Computed values

Hf6CN5 (100) in C2/m, 20.3 Å film | AM05 | E_vac − EF 2.0 eV
SnSi3Ge2C2 in Cm | PET-MAD-S 1.6 (machine-learned potential) | aggregate shear-wave velocity VS 3.739 km s⁻¹ | θD from elastic constants 484.9 K
Hf2SSe3 in P-3m1, 2D sheet, 1 layer | r2SCAN+D3(BJ) | conduction band minimum below the vacuum level 5.0 eV
Ge4H, 2D sheet, with F for the outermost H | hybrid DFT (HSE06) | conduction band minimum below the vacuum level 6.8 eV
MgZnO2 in P4/mmm, neutral zinc vacancy (VZn), 32-atom cell, from the pure elements | DFT (r2SCAN) | E_form 4.3 eV
HfTiSe2Te2 in P2/m, sheet, 2 layers | DFT (LDA) | cleavage energy 0.4 J/m2
Hg4Te3Se in P-43m | PET-MAD-S 1.6+D3(BJ) (machine-learned potential) | bulk modulus B 42 GPa
Cd3HgSTe3 in R3m | Stillinger-Weber (force field) | volume 31 Å^3/atom